Computed values

ωB97M-V//ωB97X-D3(BJ) predicts that gaseous Ni(OH)2 has a ground-state spin multiplicity of 3.
ωB97M-V//ωB97X-D3(BJ) predicts that gaseous Co(EtCp)(OH)⁻ (anion of: (ethylcyclopentadienyl)(hydroxo)cobalt) has a spin multiplicity of the ground state of 3.
ωB97M-V//ωB97X-D3(BJ) gives gaseous Co(SiCl3)Cl (remark: a ground state's spin is unsure) a ground-state spin multiplicity of 4.
ωB97M-V//ωB97X-D3(BJ) gives gaseous IrO(hfac)(CO)2 (hfac: hexafluoroacetylacetonate) a ground-state spin multiplicity of 1.
ωB97M-V//ωB97X-D3(BJ) predicts that gaseous Cu(Me-amd)2⁺ (cation of: bis(N,N'-dimethylacetamidinato)copper) (remark: a ground state's spin is unsure) has a spin multiplicity of the ground state of 3.
ωB97M-V//ωB97X-D3(BJ) gives gaseous W(NH2)Br4 a ground-state spin multiplicity of 2.
ωB97M-V//ωB97X-D3(BJ) gives gaseous Cr(C2H4)(CO)5⁺ (cation of: pentacarbonyl(ethylene)chromium) a spin multiplicity of the ground state of 2.
ωB97M-V//ωB97X-D3(BJ) gives gaseous Ru(CO)(tBu-dad)⁻ (anion of: carbonyl(1,4-di-tert-butyl-1,4-diazabutadiene)ruthenium) a spin multiplicity of the ground state of 2.
ωB97M-V//ωB97X-D3(BJ) predicts that gaseous Ru(OH)2F3 has a ground-state spin multiplicity of 2.
ωB97M-V//ωB97X-D3(BJ) predicts that gaseous RuO(HCOO)F3 has a ground-state spin multiplicity of 1.
ωB97M-V//ωB97X-D3(BJ) gives gaseous Sc(CH3C(O)CHC(CH2)O)(acac)2 (acac: acetylacetonate) a ground-state spin multiplicity of 2.
ωB97M-V//ωB97X-D3(BJ) gives gaseous CoCp(NCMe) (name: (acetonitrile)(cyclopentadienyl)cobalt) (remark: a ground state's spin is unsure) a spin multiplicity of the ground state of 3.
ωB97M-V//ωB97X-D3(BJ) predicts that gaseous MnCp(C2Me2)(CO)⁻ (anion of: (2-butyne)(carbonyl)(cyclopentadienyl)manganese) (remark: a ground state's spin is unsure; spin-contaminated) has a spin multiplicity of the ground state of 4.
ωB97M-V//ωB97X-D3(BJ) predicts that gaseous Rh(CH3S)F5 (remark: spin-contaminated; a ground state's spin is unsure; a species has a lower, rearranged form) has a ground-state spin multiplicity of 2.
ωB97M-V//ωB97X-D3(BJ) gives gaseous NiClI a ground-state spin multiplicity of 3.